Calculations on Co5PdNi (space group Cm, #8) ((001)-plane biaxial strain: +2%, cell clamped out of plane) with DFT (PBE) yield a mean distance to the nearest neighbour of 2.489 Å, a shortest distance from Pd to its first shell of neighbours of 2.593 Å and a longest distance from Pd to its first shell of neighbours of 2.648 Å.

With DFT (PBEsol), we obtain for HgZnSeTe (space group P2, #3) ((001)-plane biaxial strain: +3%, cell clamped out of plane) a mean distance to the nearest neighbour of 2.579 Å, a shortest distance from Zn to its first shell of neighbours of 2.433 Å and a longest distance from Zn to its first shell of neighbours of 2.878 Å.

Calculations on cuprite (dicopper oxide) ((001)-plane biaxial strain: +2.4%, cell clamped out of plane) with DFT (PBEsol) yield a mean distance to the nearest neighbour of 1.869 Å, a shortest distance from Cu to its first shell of neighbours of 1.869 Å and a longest distance from Cu to its first shell of neighbours of 1.869 Å.

Calculations on NbWO4 (space group Cmmm, #65) ((001)-plane biaxial strain: +3.6%, cell clamped out of plane) with DFT (PBEsol) yield a mean distance to the nearest neighbour of 2.049 Å, a shortest distance from W to its first shell of neighbours of 2.019 Å and a longest distance from W to its first shell of neighbours of 2.062 Å.

Calculations on Pb2Sn2S3Se (space group Pm) (+1.5% shear strain between [010] and [100]) with DFT (PBEsol) yield a mean distance to the nearest neighbour of 2.865 Å, a shortest distance from Sn to its first shell of neighbours of 2.795 Å and a longest distance from Sn to its first shell of neighbours of 3.016 Å.

With DFT (PBE), we obtain for Hf2ZrTiO8 (space group P-42m) (-4.5% biaxial strain in the (001) plane, other dimensions held) a mean distance to the nearest neighbour of 1.957 Å, a shortest distance from O to its first shell of neighbours of 1.846 Å and a longest distance from O to its first shell of neighbours of 2.107 Å.

With DFT (PBE), we obtain for Al2O3 (space group Pna21) (+3% shear strain between [001] and [010]) a mean distance to the nearest neighbour of 1.814 Å, a shortest distance from O to its first shell of neighbours of 1.757 Å and a longest distance from O to its first shell of neighbours of 2.350 Å.

Calculations on Cd2Hg2STe3 (space group Pm) (+2.4% biaxial strain in the (100) plane, other dimensions held) with DFT (PBEsol) yield a mean distance to the nearest neighbour of 2.721 Å, a shortest distance from Hg to its first shell of neighbours of 2.602 Å and a longest distance from Hg to its first shell of neighbours of 2.899 Å.

Calculations on Co4Ag (space group C2, #5) (shear strain of +4.5% between the [100] and [010] directions) with DFT (PBEsol) yield a mean distance to the nearest neighbour of 2.392 Å, a shortest distance from Co to its first shell of neighbours of 2.344 Å and a longest distance from Co to its first shell of neighbours of 3.048 Å.

With DFT (PBEsol), we obtain for AuCuSn2 (space group P-31m) (+2.4% uniaxial strain along [1-100], other dimensions held) a mean distance to the nearest neighbour of 2.696 Å, a shortest distance from Sn to its first shell of neighbours of 2.767 Å and a longest distance from Sn to its first shell of neighbours of 2.859 Å.

With DFT (PBEsol), we obtain for AuAlF4 (space group Cmmm) (on the lattice of AgAlF4) a mean distance to the nearest neighbour of 1.892 Å and a mean distance from the Au site to its 8 nearest neighbours of 2.563 Å.

With r2SCAN meta-GGA, we obtain for Sr2TiNbO6 (space group I4/m) (+2% uniaxial strain along [100], other dimensions held) a mean distance to the nearest neighbour of 2.142 Å, a shortest distance from Sr to its first shell of neighbours of 2.733 Å and a longest distance from Sr to its first shell of neighbours of 2.924 Å.